aqueous Ta-O scission with H2SO4 as the etching species (TaO(OH)2-OTaO(OH)2 cluster for Ta2O5), 3 additional explicit water molecules, 1 M preassociated etchant, incoming ligand binds to the metal first by r2SCAN-D4/SMD//B3LYP-D4 (remark: this method missed its lab check; in ωB97M-V/SMD it lies below a neighboring minimum, so is no barrier from that side; includes the metal's uptake of water; the metal may hold too few waters; forms with a further bridge, which can be much lower, were left out) -> TS3 free energy referenced to the free reactants (H transfer, 25 °C) -88.4 kJ mol⁻¹
gas-phase ion-pair dissociation e⁻ + OsCl4 → OsCl3⁺ + Cl⁻ + e⁻ by PBE0-D3(BJ)//ωB97X-D3(BJ) (remark: not checked against measurements; a ground state's spin is unsure) -> thermodynamic energy threshold E_thr at 0 K 8.12 eV
Ti(N(CH3)2)2Cl adsorbed on Al-terminated γ-TiAl(110) by r2SCAN+rVV10//rev-vdW-DF2 (remark: the same calculation in rev-vdW-DF2 missed its lab check; the slab's lower magnetic state isn't used) -> formation energy with Ti(s), CH4(g), NH3(g), HCl(g) and H2(g) as reference species -0.55 eV
interstitial H near the interface of HfO2 on Si(001), 2.2 Å into the amorphous HfO2 from interface 1, the upper (001) face of Si against HfO2, bonded to 1 O at charge +1, bonded to 1 Hf + 1 Si at charge -1, Fermi level at the VBM of Si, against H2 molecules by HSE06 (remark: one site in one model; its depth differs with its charge; not checked against measurements) -> ΔEf, charge state -1 1.73 eV
polar orthorhombic (Pca21) Hf0.5Zr0.5O2 with Ba on 6.25% of the cation sites and compensating vacancies on 3.12% of the O sites, stress-free, single Hf15Zr15Ba2O62 special quasirandom structure, lowest-barrier path found without constraints for polarization reversal in 32 formula units by HSE06 on r2SCAN+rVV10 geometries (remark: not checked against measurements; the path passes a structure below both polar states) -> polarization switching barrier 33.1 meV per formula unit
CH3CHCH2(a) → CH3CHCH(a) + H(a) on the Mo(111) facet by harmonic transition-state theory on optB88-vdW//rev-vdW-DF2 (remark: the same calculation in rev-vdW-DF2 missed its lab check on barriers) -> log10 k_fwd (s⁻¹) at 200 °C 7.0, log10 k_fwd (s⁻¹) at 300 °C 8.1, log10 k_fwd (s⁻¹) at 400 °C 8.9, log10 of the site-normalized backward rate constant in s⁻¹ at unit coverages, 300 °C 5.8, log10 of the reaction probability per gas-surface collision at 300 °C 0.0
slab of GaN(0001) passivated with OH on ¾ of its uppermost Ga atoms and H2O on the remaining ¼, after one-for-one replacement of OH by Br to a coverage of 5.7 Br/nm², reaction OH(surface) + HBr(g) → Br(surface) + H2O(g), surface area of 1.05 nm² per cell by RPBE//r2SCAN+rVV10 (remark: not checked against measurements; a rebuilt layer, which a real surface needn't reach; the polar slab has an unscreened field; the starting surface has a lower form) -> coverage-averaged reaction energy, 0 → this coverage -0.40 eV, mean energy of reaction for raising the coverage from 2.9 per nm² to this value -0.16 eV
dimethylaminosilane (DMAS) adsorbed on a bare W(110) slab, not dissociated, surface concentration 0.88E14 cm-2 by vdW-DF2 (remark: the same calculation in r2SCAN+rVV10 missed its lab check) -> ΔE_ads (negative means binding) -1.93 eV
InGaZnO4 in the amorphous phase, O atom (bonded to 1 In, 1 Ga and 2 Zn; 2.80 Å from the defect) at an O vacancy holding two H (charge +2; as one H on metal and a hydroxyl; the missing O was bonded to 2 In, 1 Ga and 1 Zn; nearest metals In at 2.0 Å, Zn at 2.1 Å, Ga at 2.3 Å, In at 2.8 Å and Zn at 3.2 Å) by r2SCAN (remark: not checked against measurements; a learned potential made the glass; without the cell's charged background, about 0.2 eV higher per unit of positive charge; with the core hole its sign may differ) -> O 1s binding energy shift in the initial-state approximation, relative to the O mean in the pristine film 0.51 eV, change in the atom's initial-state O 1s binding energy on introducing the defect 0.50 eV
amorphous SiO2 surface bearing 4.1 OH groups per nm², reaction O-H* + Ru(PhEt)(Et-chd) → O-Ru(PhEt)(Et-chd·H)* (Ru(PhEt)(Et-chd) = (1-ethyl-1,4-cyclohexadiene)(ethylbenzene)ruthenium) at a full inhibitor layer of trimethoxy(propyl)silane (bound by Si(nPr)(OMe)3 + H* → SiC5H13O2* + CH4O; 2.8 per nm²), A = 1.45 nm² per cell by HSE06-D3(BJ)//r2SCAN+rVV10 (remark: not checked against measurements; a structure isn't fully relaxed; crowded by its periodic images; from a constrained structure, not a true saddle; one patch of a glass that a learned potential made; the slab has a lower form) -> ETS − EIS, with the adsorbed state as initial state (IS) 6.34 eV
CrB-type CaSi by TASK (remark: not checked against measurements) -> spin-summed Fermi surface area 7.91 Å⁻², average carrier speed at the Fermi level 5.00 ×10⁵ m/s, N(EF) 0.272 states/(eV atom)
oxygen interstitial defect in a-In-Zn-O, In/Zn = 2/1, EF at the CBM, referenced to ½O2 by HSE06 (relaxed in HSE06) (remark: a learned potential made the glass; not checked against measurements, and a related check on crystals missed) -> formation energy standard deviation among defect sites, charge 0 0.20 eV, formation energy standard deviation among defect sites, charge -1 0.19 eV, formation energy standard deviation among defect sites, charge -2 0.22 eV
CHCHCO/Ni(111) adsorption system by RPBE//rev-vdW-DF2 (remark: the same calculation in rev-vdW-DF2 missed its lab check) -> formation energy relative to CH4(g), H2O(g) and H2(g) 5.07 eV
loss of a neutral Mo atom on electron ionization of gaseous Mo(NH2) to leave NH2⁺ and 2 free electrons by ωB97M-V//ωB97X-D3(BJ) (remark: not checked against measurements; a structure keeps a stray imaginary mode) -> thermodynamic energy threshold E_thr at 0 K 13.86 eV
amorphous WO3 with 4.1 OH per nm² (a model of tungsten's native oxide), reaction O-H* + Ru(tmm)(CO)3 → O-Ru(CO)3(tmm·H)* (Ru(tmm)(CO)3 = tricarbonyl(trimethylenemethane)ruthenium) at a full inhibitor layer of acetic acid (bound by AcOH + OH* → C2H3O2* + H2O; 3.4 per nm²), less one molecule per cell,, 1.46 nm² cell, gas at 10 Pa by transition-state theory on r2SCAN+rVV10 (remark: not checked against measurements; from a constrained structure, not a true saddle; one patch of a glass that a learned potential made; with estimated vibrations) -> Arrhenius activation energy at 250 °C, relative to the adsorbed state 0.89 eV, log10 of the prefactor of the reaction from the adsorbed state in s⁻¹ at 250 °C 13.0, log10 of the rate constant from the adsorbed state in s⁻¹ at 250 °C 4.4, log10 of the backward rate constant (s⁻¹) at 250 °C 4.7, log10 of the site-normalized forward reaction rate in s⁻¹ at 250 °C, treating the reaction as irreversible -2.5
H-passivated Si(001)-2×1, except at the reaction site, with a single subsurface Ge atom just below that site, reaction SiH2Cl2(g) → SiH2Cl* + Cl* (dissociative adsorption) at the two atoms of one dimer (bare Si and bare Si), A = 2.36 nm² per surface cell by r2SCAN+rVV10 (remark: not checked against measurements) -> E_ads of the unreacted molecule (negative = bound) -0.39 eV, energy of reaction, from isolated reactants to product -2.40 eV